Simulation summary

[r2SCAN] Pb2SeTe (I41/amd): a = 6.378 Å, cell length c = 12.69 Å, D_calc = 7.987 g/cm³, mean NN distance = 3.089 Å, mean interatomic distance between lead and its 6 nearest neighbouring atoms = 3.185 Å
[r²SCAN+D3(BJ)] ordered In0.75Ga0.25Se0.75S0.25 (No. 26), isolated sheet, 2 layers (remark: doubtful): CBM depth below vacuum = 4.44 eV
[WC] chalcopyrite MgSiP2 (I-42d), Ir substituting for Mg, 1 in 10 (remark: doubtful: it includes the strain energy of another functional's geometry): substitutional energy = 1.94 eV
[r2SCAN] ScNbO4 (C2/m) (remark: doubtful): hole effective mass mh* harmonically averaged over directions = 5.664 m₀
[vdW-DF2] (101)-oriented In1 Ru4 Sc5 surface (No. 123), 12.6 Å film: calculated bandgap = 0.00 eV
[r²SCAN-L] As1 Pd2 Sn1 Sr1 (No. 67), Si(As), 1 in 6: N(E) within ~0.4 eV of EF = 0.487 states/eV per atom
[RS-DDH] K5AuI4 (I4/mmm): calculated maximum bandgap in the neighbourhood of the Fermi energy = 4.598 eV, calculated HOMO-LUMO energy gap ΔEHL = 4.598 eV
[rMS-RPBEl] Al2 C2 Hf3 Nb1 (No. 156), C(i)^{0}, 32-atom cell: N(E) within ~0.4 eV of EF = 0.355 states/eV per atom
[LDA] ordered In0.5Al0.5P0.125As0.875 (No. 160), Va(In)^{0} (site 4 of 4), 48-atom cell, from the pure elements (remark: doubtful: it includes the strain energy of another functional's geometry): formation enthalpy = 3.23 eV
[r2SCAN] Ba3 Fe1 Nb2 O9 (No. 164): V/N = 13.7 Å³/atom
[r²SCAN+SOC] (100)-oriented Mg1 P1 Sn1 surface (No. 129), 4.4 Å film (remark: doubtful: it includes the strain energy of another functional's geometry): surface energy per unit area = 0.54 J/m2
[PET-OMat-S (machine-learned potential)] (010)-oriented Cu2 Sn1 Te3 surface (No. 44), 19.3 Å film: surface energy per unit area = 0.26 J/m2
[PET-MAD-S 1.6 (machine-learned potential)] C2 Ge1 Hf4 Zn1 (No. 187), Sc(Hf) (site 2 of 2), 1 in 16: substitutional energy = 0.23 eV
[PET-MAD-S 1.6 (machine-learned potential)] (100)-oriented Ga3 Rh1 Sr1 surface (No. 107), 6.5 Å film: surface energy per unit area = 0.95 J/m2
[optB86b-vdW] ordered Sc0.125Ga0.125Al0.75N (No. 6): calculated maximum bandgap in the neighbourhood of the Fermi energy = 3.705 eV, calculated HOMO-LUMO energy gap ΔEHL = 3.705 eV
[vdW-DF-cx] Ba2 Cu1 Hg1 O4 (No. 123), Ag(Cu), 1 in 4: N(E) within ~0.4 eV of EF = 0.095 states/eV per atom
[BEEF-vdW] ordered Sn0.25Si0.75 (No. 115), Bi(Sn) (site 2 of 2), 1 in 6: substitutional energy = 1.11 eV
[LDA] (001)-oriented Bi1 Co1 O3 surface (No. 62), 10.6 Å film: N(E) within ~0.2 eV of EF = 0.417 states/eV per atom
[DD-r²SCANH] Ga2 S1 Se2 (No. 8): calculated maximum bandgap in the neighbourhood of the Fermi energy = 1.799 eV, calculated HOMO-LUMO energy gap ΔEHL = 1.799 eV
[MS-PBEl] As2 Ca1 Ge2 (No. 166), isolated sheet, 2 layers: E_vac − E_VBM = 3.88 eV
[LDA] monazite LaPO4, Va(O)^{0} (site 3 of 4), 24-atom cell, from the pure elements (remark: doubtful: it includes the strain energy of another functional's geometry): formation enthalpy = 5.24 eV
[r2SCAN] (100)-oriented Ca1 Cu1 Ga2 Pt1 surface (No. 129), 8.5 Å film: surface energy per unit area = 1.10 J/m2
[r²SCAN+rVV10+SOC] As1 Cu3 S2 Se2 (No. 42), Sb(As), 1 in 4: N(E) within ~0.4 eV of EF = 0.286 states/eV per atom
[PBEsol] (100)-oriented Ni1 P3 Si2 surface (No. 44), 3.5 Å film (remark: doubtful): N(E) within ~0.2 eV of EF = 0.459 states/eV per atom
[BEEF-vdW] CaLaAsSe (R3m), (11-20) surface, 8.6 Å film (remark: doubtful: it includes the strain energy of another functional's geometry): surface energy per unit area = 0.95 J/m2
[r²SCAN+D3(BJ)] Al1 Ga1 S2 Se1 (No. 36): V/N = 20.9 Å³/atom
[PBEsol] Mg1 Ni4 O8 (No. 166), Se(O) (3-fold site), 1 in 16 (remark: not the ground state; doubtful: the moment doesn't fit the electron count, so bands are partly filled on this k-mesh): calculated HOMO-LUMO energy gap ΔEHL = 0.000 eV
[PET-MAD-S 1.6 (machine-learned potential)] Ba1 F4 Mg1 (No. 36): heat of formation = -4.05 eV/atom
[HSE06] (100)-oriented Ag1 In2 Na1 Te4 surface (No. 121), 16.0 Å film: mean NN distance = 2.795 Å, geometric slab thickness excluding atomic radii = 16.49 Å, minimum distance between any two atoms = 2.620 Å
[PBEsol] As1 Li1 Mn1 O5 (No. 2), Va(Li)^{0}, 32-atom cell, from the pure elements: formation enthalpy = 4.45 eV
[r2SCAN] Co11 Ni1 Ru2 Zn2 (No. 139): magnetic moment per atom = 1.43 μB per atom
[HSE06] Ba1 Bi1 O6 Rh1 (No. 149), Rh(i)^{0}, 27-atom cell, from the pure elements (remark: doubtful: it includes the strain energy of another functional's geometry): formation enthalpy = -3.96 eV